DFT results

- scandium orthotantalate in Pbcn, no. 60, at the lattice parameters of AlTaO$_{4}$: DFT-PBE calculated energy gap 3.4 eV
- Y$_{2}$HfGeO$_{7}$ in Cm, no. 8: DFT (LDA) calculated energy gap 2.2 eV
- Fe$_{5}$Co$_{2}$Ni$_{3}$ in P4/mmm, no. 123, +1.12% shear, axes [001] and [110]: DFT-PBEsol calculated energy gap 0.0 eV
- diaspore (AlHO$_{2}$) in Pnma, no. 62: DFT-PBE calculated energy gap 5.6 eV
- NaSr2CBr in P4mm, +1.5% uniaxial strain along [100], other dimensions held: DFT-PBE calculated energy gap 0.0 eV
- ordered Hf$_{0.5}$Ti$_{0.5}$NbO$_{4}$ in Pm, no. 6, under 8 GPa pressure: DFT (LDA) calculated energy gap 0.0 eV
- PtCu$_{3}$ in Pmmm, no. 47: WC calculated energy gap 0.0 eV [measured: PtCu3 (disordered fcc (A1), Fm-3m): band gap = 0 eV (metallic, no gap)]
- Ge3Si3N8 in R-3m: HSE06@PBE calculated energy gap 2.8 eV